* Ag3AlMg in P21/c: r²SCAN current spin polarization (I_maj − I_min)/(I_maj + I_min) 0.00 %, min. plasma freq. over all directions 5.33 eV, largest plasma energy ħω_p along any direction 6.32 eV, ρλ product 13.4 10⁻¹⁶ Ω m², ρ × λ (best axis) 12.2 10⁻¹⁶ Ω m², ρ × λ (worst-case axis) 15.5 10⁻¹⁶ Ω m²
* Ba3O6Ta in C2/m: r²SCAN current spin polarization (I_maj − I_min)/(I_maj + I_min) -100 %, min. plasma freq. over all directions 0.65 eV, largest plasma energy ħω_p along any direction 0.97 eV, ρλ product 84.4 10⁻¹⁶ Ω m², ρ × λ (best axis) 59.3 10⁻¹⁶ Ω m², ρ × λ (worst-case axis) 110.5 10⁻¹⁶ Ω m²
* Ge3Ti5 in P63/mcm: r²SCAN current spin polarization (I_maj − I_min)/(I_maj + I_min) 0.00 %, min. plasma freq. over all directions 2.12 eV, largest plasma energy ħω_p along any direction 2.91 eV, ρλ product 23.3 10⁻¹⁶ Ω m², ρ × λ (best axis) 16.7 10⁻¹⁶ Ω m², ρ × λ (worst-case axis) 29.0 10⁻¹⁶ Ω m²
* AsSe3Te in P21/m: r2SCAN+rVV10 current spin polarization (I_maj − I_min)/(I_maj + I_min) 0.00 %, rms Fermi velocity 4.89 10⁵ m/s, min. plasma freq. over all directions 0.67 eV, ρλ product 57.2 10⁻¹⁶ Ω m², ρ × λ (best axis) 38.6 10⁻¹⁶ Ω m², ρ × λ (worst-case axis) 566.6 10⁻¹⁶ Ω m²
* Ag3Pd4 in R-3m: r²SCAN current spin polarization (I_maj − I_min)/(I_maj + I_min) 0.00 %, min. plasma freq. over all directions 4.97 eV, largest plasma energy ħω_p along any direction 6.35 eV, ρλ product 9.1 10⁻¹⁶ Ω m², ρ × λ (best axis) 7.3 10⁻¹⁶ Ω m², ρ × λ (worst-case axis) 17.9 10⁻¹⁶ Ω m²
* Pt2ScSi in Cmcm: r²SCAN current spin polarization (I_maj − I_min)/(I_maj + I_min) 0.00 %, min. plasma freq. over all directions 2.87 eV, largest plasma energy ħω_p along any direction 5.00 eV, ρλ product 22.5 10⁻¹⁶ Ω m², ρ × λ (best axis) 13.2 10⁻¹⁶ Ω m², ρ × λ (worst-case axis) 35.4 10⁻¹⁶ Ω m²
* titanium(III) oxyfluoride in P4/mmm: r2SCAN+rVV10 current spin polarization (I_maj − I_min)/(I_maj + I_min) 0.00 %, rms Fermi velocity 4.86 10⁵ m/s, min. plasma freq. over all directions 1.64 eV, ρλ product 11.7 10⁻¹⁶ Ω m², ρ × λ (best axis) 8.4 10⁻¹⁶ Ω m², ρ × λ (worst-case axis) 54.9 10⁻¹⁶ Ω m²
* Ba5I4Sb in I4/m: r²SCAN current spin polarization (I_maj − I_min)/(I_maj + I_min) 0.00 %, min. plasma freq. over all directions 3.26 eV, largest plasma energy ħω_p along any direction 3.83 eV, ρλ product 26.0 10⁻¹⁶ Ω m², ρ × λ (best axis) 21.5 10⁻¹⁶ Ω m², ρ × λ (worst-case axis) 29.1 10⁻¹⁶ Ω m²
* rock-salt VC in Fm-3m: r²SCAN current spin polarization (I_maj − I_min)/(I_maj + I_min) 0.00 %, min. plasma freq. over all directions 6.31 eV, largest plasma energy ħω_p along any direction 6.31 eV, ρλ product 6.4 10⁻¹⁶ Ω m², ρ × λ (best axis) 6.4 10⁻¹⁶ Ω m², ρ × λ (worst-case axis) 6.4 10⁻¹⁶ Ω m²
* Ba5SiI4 in I4/m: r²SCAN current spin polarization (I_maj − I_min)/(I_maj + I_min) 0.00 %, min. plasma freq. over all directions 2.54 eV, largest plasma energy ħω_p along any direction 3.13 eV, ρλ product 35.3 10⁻¹⁶ Ω m², ρ × λ (best axis) 28.1 10⁻¹⁶ Ω m², ρ × λ (worst-case axis) 40.4 10⁻¹⁶ Ω m²
* Pr2W2C3 in C2/m: r²SCAN current spin polarization (I_maj − I_min)/(I_maj + I_min) 0.00 %, min. plasma freq. over all directions 2.38 eV, largest plasma energy ħω_p along any direction 3.52 eV, ρλ product 26.7 10⁻¹⁶ Ω m², ρ × λ (best axis) 20.4 10⁻¹⁶ Ω m², ρ × λ (worst-case axis) 36.4 10⁻¹⁶ Ω m²
* InSe4Ta2 in P-6m2: r²SCAN current spin polarization (I_maj − I_min)/(I_maj + I_min) 0.00 %, min. plasma freq. over all directions 0.32 eV, largest plasma energy ħω_p along any direction 2.60 eV, ρλ product 37.1 10⁻¹⁶ Ω m², ρ × λ (best axis) 24.9 10⁻¹⁶ Ω m², rms Fermi velocity 3.35 10⁵ m/s
* Ag8Al4La in I4/mmm: r²SCAN current spin polarization (I_maj − I_min)/(I_maj + I_min) 0.00 %, min. plasma freq. over all directions 4.38 eV, largest plasma energy ħω_p along any direction 4.80 eV, ρλ product 16.2 10⁻¹⁶ Ω m², ρ × λ (best axis) 14.2 10⁻¹⁶ Ω m², ρ × λ (worst-case axis) 17.3 10⁻¹⁶ Ω m²
* V2MoOs in Fm-3m: r²SCAN current spin polarization (I_maj − I_min)/(I_maj + I_min) 0.00 %, min. plasma freq. over all directions 3.83 eV, largest plasma energy ħω_p along any direction 3.83 eV, ρλ product 17.3 10⁻¹⁶ Ω m², ρ × λ (best axis) 17.3 10⁻¹⁶ Ω m², ρ × λ (worst-case axis) 17.3 10⁻¹⁶ Ω m²
* Bi2Cd in Pnnm: r2SCAN+rVV10 current spin polarization (I_maj − I_min)/(I_maj + I_min) 0.00 %, rms Fermi velocity 9.30 10⁵ m/s, min. plasma freq. over all directions 4.60 eV, ρλ product 14.6 10⁻¹⁶ Ω m², ρ × λ (best axis) 9.4 10⁻¹⁶ Ω m², ρ × λ (worst-case axis) 22.2 10⁻¹⁶ Ω m²
* V3Ni in Pm-3n: r²SCAN current spin polarization (I_maj − I_min)/(I_maj + I_min) 0.00 %, min. plasma freq. over all directions 2.52 eV, largest plasma energy ħω_p along any direction 2.52 eV, ρλ product 17.0 10⁻¹⁶ Ω m², ρ × λ (best axis) 17.0 10⁻¹⁶ Ω m², ρ × λ (worst-case axis) 17.0 10⁻¹⁶ Ω m²
* Ni2Re in Immm: r²SCAN current spin polarization (I_maj − I_min)/(I_maj + I_min) 0.00 %, min. plasma freq. over all directions 2.69 eV, largest plasma energy ħω_p along any direction 6.56 eV, ρλ product 13.7 10⁻¹⁶ Ω m², ρ × λ (best axis) 7.3 10⁻¹⁶ Ω m², ρ × λ (worst-case axis) 32.9 10⁻¹⁶ Ω m²
* Al8Cu4Lu in I4/mmm: r²SCAN current spin polarization (I_maj − I_min)/(I_maj + I_min) 0.00 %, min. plasma freq. over all directions 4.43 eV, largest plasma energy ħω_p along any direction 4.61 eV, ρλ product 17.2 10⁻¹⁶ Ω m², ρ × λ (best axis) 15.9 10⁻¹⁶ Ω m², ρ × λ (worst-case axis) 17.8 10⁻¹⁶ Ω m²
* Ga3Ti2 in P4/m: r²SCAN current spin polarization (I_maj − I_min)/(I_maj + I_min) 0.00 %, min. plasma freq. over all directions 2.93 eV, largest plasma energy ħω_p along any direction 3.88 eV, ρλ product 15.8 10⁻¹⁶ Ω m², ρ × λ (best axis) 14.5 10⁻¹⁶ Ω m², ρ × λ (worst-case axis) 19.4 10⁻¹⁶ Ω m²
* A15 niobium stannide: r²SCAN current spin polarization (I_maj − I_min)/(I_maj + I_min) -27 %, min. plasma freq. over all directions 3.62 eV, largest plasma energy ħω_p along any direction 3.62 eV, ρλ product 10.8 10⁻¹⁶ Ω m², ρ × λ (best axis) 10.8 10⁻¹⁶ Ω m², ρ × λ (worst-case axis) 10.8 10⁻¹⁶ Ω m²
* Au2InGa2 in P-3m1: r2SCAN+rVV10 current spin polarization (I_maj − I_min)/(I_maj + I_min) 0.00 %, rms Fermi velocity 12.14 10⁵ m/s, min. plasma freq. over all directions 7.27 eV, ρλ product 10.0 10⁻¹⁶ Ω m², ρ × λ (best axis) 9.4 10⁻¹⁶ Ω m², ρ × λ (worst-case axis) 11.5 10⁻¹⁶ Ω m²
* Nb3S2 in I4/mmm: r2SCAN+rVV10 current spin polarization (I_maj − I_min)/(I_maj + I_min) 0.00 %, rms Fermi velocity 5.53 10⁵ m/s, min. plasma freq. over all directions 2.43 eV, ρλ product 14.2 10⁻¹⁶ Ω m², ρ × λ (best axis) 10.6 10⁻¹⁶ Ω m², ρ × λ (worst-case axis) 43.0 10⁻¹⁶ Ω m²
* W2GaC in P63/mmc: r²SCAN current spin polarization (I_maj − I_min)/(I_maj + I_min) 0.00 %, min. plasma freq. over all directions 4.34 eV, largest plasma energy ħω_p along any direction 6.61 eV, ρλ product 8.9 10⁻¹⁶ Ω m², ρ × λ (best axis) 7.3 10⁻¹⁶ Ω m², ρ × λ (worst-case axis) 15.1 10⁻¹⁶ Ω m²
* C3CdHf4 in P63/mmc: r²SCAN current spin polarization (I_maj − I_min)/(I_maj + I_min) 0.00 %, min. plasma freq. over all directions 1.77 eV, largest plasma energy ħω_p along any direction 4.14 eV, ρλ product 24.7 10⁻¹⁶ Ω m², ρ × λ (best axis) 18.5 10⁻¹⁶ Ω m², ρ × λ (worst-case axis) 76.7 10⁻¹⁶ Ω m²